First-principles data

Formula; Space group; Functional; Remark; ΔE_mix vs. I4/mmm ZrPt2Si2 and I4/mmm ZrPd2Si2 [meV per atom]
Zr2PdPt3Si4; C222; MACE-MPA-0 (machine-learned potential); doubtful; -14.21